DFT results

free-standing (101) slab of monoclinic (P21/c) ZrO2 with 8 cation layers, with 2 adsorbed H2O per face in a 42 Å² surface unit cell
functional: r2SCAN+rVV10
remark: not checked against measurements
mean bond length of O bound to 3 cations (at the surface): 2.11 Å
mean Bader charge of O bound to 3 cations (at the surface): -1.31 e
mean bond length of OH bound to 1 cation (at the surface): 2.02 Å
mean Bader charge of OH bound to 1 cation (at the surface): -0.67 e
mean bond length of OH bound to 2 cations (at the surface): 2.16 Å
mean Bader charge of OH bound to 2 cations (at the surface): -0.69 e